DFT results

| Compound | Space group | Case | Functional | Remark | Result |
|---|---|---|---|---|---|
| hexagonal VNb₄Ta₂N₇ | #187 | - | r2SCAN+D3(BJ)-ATM | - | computed E_LUMO − E_HOMO 0.000 eV |
| SnGe5 | P3m1 | neutral Ge vacancy (site 2 of 10), 48-atom cell | LDA | - | computed E_LUMO − E_HOMO 0.000 eV |
| stannite SnCdCu₂Se₄ | #121 | - | HSE | - | computed E_LUMO − E_HOMO 0.681 eV |
| tetragonal MnKRb₂F₆ | #87 | neutral F monovacancy (4-fold site), 30-atom cell | HSE | - | computed E_LUMO − E_HOMO 2.193 eV; cell spin magnetic moment 13 Bohr magnetons; highest spin moment of any atom 4.307 Bohr magnetons |
| monoclinic GaKSe₂ | #15 | Se-site As, 1 in 16 | GW (G0W0@r2SCAN) | - | computed E_LUMO − E_HOMO 1.825 eV |
| trigonal NaKTeBr₆ | #149 | neutral native Br interstitial, 27-atom cell | HSE | - | computed E_LUMO − E_HOMO 1.871 eV; cell spin magnetic moment 1 Bohr magnetons; highest spin moment of any atom 0.437 Bohr magnetons |
| monoclinic Al₂In₄NP₅ | #6 | neutral antisite Al on the P sublattice (site 1 of 5), 24-atom cell | HSE | - | computed E_LUMO − E_HOMO 0.000 eV |
| alpha-Zn₃P₂ | #137 | Zn-site Mo (site 3 of 3), 1 in 24 | GGA-PBEsol | - | computed E_LUMO − E_HOMO 0.000 eV |
| hexagonal ScYCS | #186 | C-site Si, 1 in 8 | r²SCAN | - | computed E_LUMO − E_HOMO 0.000 eV |
| monoclinic Al₂CaO₄ | #11 | O-site H (site 3 of 4), 6.25% H | evGW0@r2SCAN | doubtful | computed E_LUMO − E_HOMO 2.290 eV |
| monoclinic Ga₂Cu₂SeTe₃ | #5 | neutral antisite Ga on the Cu sublattice, 32-atom cell | SG4 | - | computed E_LUMO − E_HOMO 0.000 eV |
| In4Ga4Te7I | P1 | middle pair | HSE | - | computed E_LUMO − E_HOMO 0.000 eV |
| HfSnO4 | I-4m2 | neutral Sn vacancy, 30-atom cell | HSE | - | computed E_LUMO − E_HOMO 2.423 eV; cell spin magnetic moment 4 Bohr magnetons; highest spin moment of any atom 0.670 Bohr magnetons |
| orthorhombic Sn₂Pb₄S₃Se₃ | #25 | - | rev-vdW-DF2 | - | computed E_LUMO − E_HOMO 0.000 eV |
| tetragonal BaH₅O₃Br | #129 | O-site N (1-fold site), 1 in 12 | HISS | - | computed E_LUMO − E_HOMO 3.814 eV; cell spin magnetic moment 1 Bohr magnetons |
| orthorhombic V₂Zn₃O₈ | #64 | Zn-site Te (site 1 of 2), 1 in 6 | DD-RSH-CAM | - | computed E_LUMO − E_HOMO 2.985 eV; cell spin magnetic moment 2 Bohr magnetons; highest spin moment of any atom 0.829 Bohr magnetons |
| chalcopyrite SnZnSb₂ | - | Sn-site Mn, 25% Mn | r²SCAN | doubtful: the moment doesn't fit the electron count, so bands are partly filled on this k-mesh | computed E_LUMO − E_HOMO 0.000 eV |
| Pt₃VS₄Se₄ | - | Pt-site In (next to 3 S and 3 Se) in a sheet, 1 in 9 | GGA-PBEsol | - | computed E_LUMO − E_HOMO 0.127 eV |
| triclinic CdAl₈Mn₃Si | #1 | close pair | HSE | doubtful: the moment doesn't fit the electron count, so bands are partly filled on this k-mesh | computed E_LUMO − E_HOMO 0.000 eV; cell spin magnetic moment 13.09 Bohr magnetons; highest spin moment of any atom 3.068 Bohr magnetons |
| rhombohedral AgBa₂O₆I | #148 | neutral antisite Ag on the I sublattice, 40-atom cell | DD-RSH-CAM | doubtful: the moment doesn't fit the electron count, so bands are partly filled on this k-mesh | computed E_LUMO − E_HOMO 0.000 eV; cell spin magnetic moment 1 Bohr magnetons; highest spin moment of any atom 0.227 Bohr magnetons |
| rhombohedral AlIn₆P₅Sb₂ | #160 | - | r²SCAN | - | computed E_LUMO − E_HOMO 0.000 eV |
| hexagonal GaSe | #187 | Ga-site Bi (site 1 of 2), 25% Bi | HSE06+D3(BJ) | - | computed E_LUMO − E_HOMO 0.000 eV |
| Ca3MnNiO6 | R-3c | neutral Mn vacancy, 44-atom cell | HSE | not the ground state | computed E_LUMO − E_HOMO 0.110 eV; cell spin magnetic moment 21 Bohr magnetons; highest spin moment of any atom 2.701 Bohr magnetons |
| monoclinic Al₂Ge₂O₇ | #11 | neutral Ge monovacancy (site 1 of 2), 44-atom cell | HSE | - | computed E_LUMO − E_HOMO 3.158 eV; cell spin magnetic moment 2 Bohr magnetons; highest spin moment of any atom 0.783 Bohr magnetons |